* Sn2Si3C4Ge in #156, uniaxial strain ∥ [11-20]: -0.5%: PBEsol lowest optical phonon frequency at Γ (imaginary shown as negative) 67.64 cm⁻¹
* BeCdSe2 in Cm, at 1 GPa: PBEsol lowest optical phonon frequency at Γ (imaginary shown as negative) 36.57 cm⁻¹, mean high-frequency relative permittivity 7.023, static refractive index n(0) averaged over directions 2.650
* CsAlS2 in C2/c, +2.4% uniaxial strain along [010], other dimensions held: PBEsol lowest optical phonon frequency at Γ (imaginary shown as negative) 34.59 cm⁻¹, mean high-frequency relative permittivity 3.549, static refractive index n(0) averaged over directions 1.884
* Mg2SeTe in R-3m: MACE-MPA-0+D3(BJ) (machine-learned potential) lowest optical phonon frequency at Γ (imaginary shown as negative) 81.49 cm⁻¹